First-principles data

PBEsol on r2SCAN+rVV10 geometries gives substitutional Na_Pb at the 180° domain boundary on (100) in tetragonal PbTiO3 (epitaxially strained to SrTiO3 (a and b fixed), charge state q = -1, defect at fractional coordinates (0, 0, 0) of the non-polar parent cell, one defect per 65 Å² of wall, planar wall motion) (remark: not checked against measurements) a barrier for the same area of wall without the defect of 0.317 eV.

r2SCAN on r2SCAN+rVV10 geometries predicts that Al substituting for Hf paired with an O vacancy at the 180° domain wall on (100) in polar orthorhombic (Pca2₁) HfO2 (with the tetragonal pattern reversed and the polar layers in register, charge +1, defect at (0, 0, 0) and (0.25, -0.25, 0.25) of the non-polar parent's cell, 3-fold O site, one defect per 51 Å² of wall, wall moving with oxygen crossing the cation plane) (remark: not checked against measurements) has a barrier for the same area of wall without the defect of 0.090 eV.

PBEsol on r2SCAN+rVV10 geometries predicts that Y in place of Hf paired with a vacancy of O at the 180° domain wall on (010) in polar orthorhombic (Pca21) HfO2 (with the tetragonal pattern kept and the polar layers in register, charge +1, defect at (0, 0, 0) and (0.25, -0.25, 0.25) of the non-polar parent's cell, 3-fold O site, one defect per 53 Å² of wall, wall moving with oxygen staying in its cation tetrahedron) (remark: not checked against measurements) has a barrier for the same area of wall without the defect of 0.234 eV.

HSE06 on r2SCAN+rVV10 geometries gives a vacancy of O at the 180° domain wall on (010) in polar orthorhombic (Pca21) Hf0.5Zr0.5O2 (with the tetragonal pattern reversed and the polar layers in register, which is locally Pbca, cations ordered in planes that alternate along c, at +1% biaxial strain across the polar axis, charge +2, defect at (0.25, 0.75, 0.25) of the non-polar parent's cell, 3-fold O site, one defect per 53 Å² of wall, wall moving with oxygen crossing the cation plane) (remark: not checked against measurements) a barrier for the same area of wall without the defect of 0.897 eV.

PBEsol on r2SCAN+rVV10 geometries gives the (Fe_Ti–V_O) defect associate at the 180° domain wall lying in the (100) plane of tetragonal PbTiO3 (SrTiO3 epitaxial constraint on a and b, wall area per complex 65 Å², charge state +1, constituents at (0.5, 0.5, 0.5) and (0, 0.5, 0.5) in the nonpolar reference structure, wall forced to stay flat as it advances) (remark: not checked against measurements) a barrier for the same area of wall without the defect of 0.317 eV.

r2SCAN on r2SCAN+rVV10 geometries predicts that Y substituting for Hf paired with an O vacancy at the 180° domain wall on (100) in polar orthorhombic (Pca2₁) Hf0.5Zr0.5O2 (with the tetragonal pattern reversed and the polar layers in register, cations ordered in planes that alternate along c, charge +1, defect at (0, 0, 0) and (-0.25, -0.25, 0.25) of the non-polar parent's cell, 3-fold O site, one defect per 51 Å² of wall, wall moving with oxygen crossing the cation plane) (remark: not checked against measurements) has a barrier for the same area of wall without the defect of 0.105 eV.

PBEsol on r2SCAN+rVV10 geometries predicts that an Al vacancy at the 180° domain wall on (10-10) in wurtzite AlN (IDB*-type inversion domain wall (zigzag), defect in the -3 charge state, areal defect density 1/93 Å⁻², flat-wall migration) (remark: not checked against measurements) has a barrier for the same area of wall without the defect of 2.868 eV.

r2SCAN on r2SCAN+rVV10 geometries gives C in place of N at the 180° domain wall on (10-10) in wurtzite AlN (the zigzag inversion boundary IDB*, at +2% biaxial strain across the polar axis, charge -1, one defect per 93 Å² of wall, wall moving held flat) (remark: not checked against measurements) a barrier for the same area of wall without the defect of 2.541 eV.

r2SCAN on r2SCAN+rVV10 geometries gives Al in place of Hf paired with a vacancy of O at the 180° domain wall on (010) in polar orthorhombic (Pca21) Hf0.5Zr0.5O2 (with the tetragonal pattern reversed and the polar layers in register, which is locally Pbca, cations ordered in planes that alternate along c, charge +1, defect at (0, 0, 0) and (-0.25, -0.25, 0.25) of the non-polar parent's cell, 3-fold O site, one defect per 53 Å² of wall, wall moving with oxygen crossing the cation plane) (remark: not checked against measurements) a barrier for the same area of wall without the defect of 0.774 eV.

r2SCAN+rVV10 gives La in place of Hf at the 180° domain wall on (010) in polar orthorhombic (Pca21) HfO2 (with the tetragonal pattern reversed and the polar layers in register, which is locally Pbca, charge -1, defect at (0, 0, 0) of the non-polar parent's cell, one defect per 106 Å² of wall, wall moving with oxygen crossing the cation plane) (remark: not checked against measurements) a barrier for the same area of wall without the defect of 1.570 eV.

r2SCAN+rVV10 gives a proton bound to O at the head-to-tail 90° domain wall on (101) in tetragonal PbTiO3 (defect at (0.5, 0, 0.5) in the nonpolar prototype cell, charge +1, areal density on the wall of 1 per 89 Å²) (remark: not checked against measurements; a lower bound) a barrier for the same area of wall without the defect of 0.043 eV.

r2SCAN on r2SCAN+rVV10 geometries gives paired Sc_Ga and V_N at the 180° DW on (10-10) in wz-GaN (IDB* (zigzag) domain wall, total defect charge q = +1, defect at x, y, z = (0.333, 0.667, 0) and (-0.333, 0.333, 0) in the non-polar parent phase cell, one per 99 Å² of wall area, no bowing or kinks during wall motion) (remark: not checked against measurements) a barrier for the same area of wall without the defect of 3.418 eV.